{"compound": "HfNiSi", "space_group": "P4/nmm", "method": "r²SCAN+rVV10", "heat of formation [eV atom⁻¹]": -0.88}
{"compound": "Ca2MgAl3", "space_group": "R-3m", "method": "PET-MAD-S 1.6 (machine-learned potential)", "volume per atom [Å³ per atom]": 22.8}
{"compound": "InAl3P3Sb", "space_group": "Pmm2", "system": "(001) in-plane biaxial strain of -3%", "method": "DFT (LDA)", "volume per atom [Å³ per atom]": 22.4}
{"compound": "AgAuAl2O4", "space_group": "P-6m2", "system": "1 + 1 superlattice", "method": "SCAN+rVV10", "hole effective mass mh* harmonically averaged over directions [m_e]": 0.392}
{"compound": "ZrTiCu4In2", "space_group": "P4/mmm", "method": "PET-OMat-S (machine-learned potential)", "elastic constant C44 [GPa]": 71.05, "Hill-averaged Poisson ratio": 0.319, "polycrystalline longitudinal sound velocity [km s⁻¹]": 4.667, "polycrystalline shear wave velocity [km s⁻¹]": 2.407, "elastic-constant Debye temperature TD [K]": 318.6}
{"compound": "BaPd2Au4", "space_group": "I4/mmm", "method": "DFT-PBEsol", "calculated band gap Eg [eV]": 0.00}
{"compound": "NbWO4", "space_group": "P2/m", "method": "hybrid DFT (HSE06)", "calculated band gap Eg [eV]": 0.00}
{"compound": "La3YSc2Se3S3", "space_group": "Cm", "system": "using the La3YLu2Se3S3 cell parameters", "method": "DFT (r2SCAN)", "calculated band gap Eg [eV]": 0.00}